Simulation summary

ScGaB₂N₄ (Amm2) by MACE-MPA-0 (machine-learned potential) (remark: without LO-TO splitting) → highest phonon wavenumber at q = 0 (without LO–TO splitting) 824 cm-1
SnSTe (F-43m), on the lattice of MoSTe by PBEsol (remark: doubtful) → DOS near E_F (about ±0.4 eV) 0.328 states/eV per atom
Ge₂BiSb₃Te₈ (R3m), (0001) biaxial strain, ε = -1.5% by optB88-vdW → strain energy 3.150 meV per atom, mean in-plane stress σ_∥ (positive = tensile) -1.016 GPa
Ga₃AlAsSb₃ (R3m) by BLYP+D3 (remark: doubtful: it includes the strain energy of another functional's geometry) → E_f -0.32 eV per atom
W₂MoO₉ (Cmmm), uniaxial strain ε = +0.8% along [001] by PBE → a-axis length 7.455 Å, b 12.88 Å, unit-cell edge length c 3.860 Å, D_calc 5.443 g/cm3, average nearest-neighbor distance 1.918 Å, shortest Mo–neighbor distance in the first coordination shell 1.911 Å
YF₃ (yttrium fluoride) (Pm3̄m) by PBE → a-axis length 4.365 Å, D_calc 2.913 g/cm3, average nearest-neighbor distance 2.182 Å [experiment: YF3 (Pnma): density 5.069 g/cm³]
Sc2GaAlO6 (P-6m2) by PBEsol → E_f -3.07 eV per atom
cubic Laves phase LuFe₂, FM ordering by PBE → E_f -0.15 eV per atom
TaNbN2 (P-6m2) by LDA → cell volume per atom 10.5 Å3/atom
In₄Al₂AsSb₅ (P3m1) by r²SCAN → D_calc 5.162 g/cm3, average nearest-neighbor distance 2.723 Å, a-axis length 4.476 Å, unit-cell edge length c 22.20 Å, mean distance d_avg of the 4 nearest atoms from the As site 2.662 Å
GeSi₂ (I4̄m2), (001) biaxial strain, ε = -1% by MACE-MPA-0 (machine-learned potential) → lowest ω_opt(Γ) (< 0 if imaginary) 105.6 cm-1
Hf3ZrO8 (P-42m) by PBEsol → E_f -3.62 eV per atom
HfMoN₂ (P3m1) by SCAN (remark: doubtful: it includes the strain energy of another functional's geometry) → E_f -0.98 eV per atom
Nd₂CoO₄ (I4/mmm) by PBE (remark: doubtful) → DOS near E_F (about ±0.2 eV) 0.776 states/eV per atom, electron spin polarization in an energy window around E_F 2.54 %
MgCd₂Zn₃O₆ (P3m1), (0001) biaxial strain, ε = +1% by MACE-MPA-0 (machine-learned potential) → strain energy 1.293 meV per atom, mean in-plane stress σ_∥ (positive = tensile) 1.481 GPa
zinc blende boron phosphide by PET-OMat-S (machine-learned potential) → E_f -0.42 eV per atom [experiment: formation enthalpy -115.5 kJ/mol (cubic, 298 K)]